Q: What does revPBE give for the (110) face of Ti<sub>2</sub>HfCN<sub>2</sub> in I4/mmm, tetragonal (6.6 Å thick layer) (remark: doubtful: it includes the strain energy of another functional's geometry)?
A: The surface formation energy is 1.2 J/m².

Task: estimate the BKS (force field) result for the (101) face of alpha-cristobalite SiO<sub>2</sub> in P4<sub>1</sub>2<sub>1</sub>2, tetragonal (8.0 Å thick layer).
Answer: surface formation energy 1.7 J/m²
Experimentally, SiO2 (amorphous) has a mean surface energy of 0.26 J/m² (296 K, total surface energy, anhydrous, heat of solution).